Pt4Ge (P4/mmm)
functional: r2SCAN meta-GGA
formation energy: -0.2 eV per atom

Sr3ScInSb4 (Pnnm)
functional: HSE06 hybrid DFT
formation energy: -1.0 eV per atom

VCoB (Pnma)
functional: r2SCAN meta-GGA
formation energy: -0.5 eV per atom

Na4CaCd3Zr2O10 (P-1)
functional: PBE0
formation energy: -2.2 eV per atom

B20 CoSi (P213)
functional: r2SCAN meta-GGA
formation energy: -0.5 eV per atom
experiment: formation enthalpy -24 kcal/mol, or -0.52 eV/atom (FeSi type)

Hf2PNSe (R-3m)
functional: r²SCAN+rVV10
formation energy: -1.6 eV per atom

Ni3O4 (C2/m)
functional: r²SCAN+U
formation energy: -1.0 eV per atom

Cr5Ge (P-3m1)
functional: r2SCAN meta-GGA
formation energy: 0.0 eV per atom

Ti3Cu3Sb4 (P-3m1)
functional: r²SCAN+rVV10
formation energy: -0.3 eV per atom

RbNbO3 (P-31c)
functional: r2SCAN meta-GGA
formation energy: -2.7 eV per atom

SrMn3O4 (C2/m)
functional: r²SCAN+U
formation energy: -2.2 eV per atom

Mg2CoCu3 (P-43m)
functional: r2SCAN meta-GGA
formation energy: -0.1 eV per atom

MoAuAsS (P3m1)
functional: r²SCAN+rVV10
formation energy: -0.4 eV per atom

BaMn3FeF11 (P63)
functional: PBE0
formation energy: -3.1 eV per atom

AgCuPdO2 (P1)
functional: r2SCAN meta-GGA
formation energy: -0.5 eV per atom

CuIn3Si2 (Cmcm)
functional: r2SCAN meta-GGA
formation energy: 0.0 eV per atom

Fe4Al9 (P4/mmm)
functional: r2SCAN meta-GGA
formation energy: -0.1 eV per atom

Cu2CoScO5 (P-1)
functional: r²SCAN+U
formation energy: -1.7 eV per atom

NiIn2O5 (P21/c)
functional: r²SCAN+U
formation energy: -1.3 eV per atom

ZnSnSb2 (P3m1)
functional: r²SCAN+rVV10
formation energy: 0.1 eV per atom

Pd3Sb (I4/mmm)
functional: r2SCAN meta-GGA
formation energy: -0.4 eV per atom

LiInPo2 (P-4m2)
functional: r²SCAN+rVV10
formation energy: -0.5 eV per atom

LiMg2FeTe4 (I-42m)
functional: r2SCAN meta-GGA
formation energy: -0.7 eV per atom

W5O12 (P213)
functional: r²SCAN+U
formation energy: -2.0 eV per atom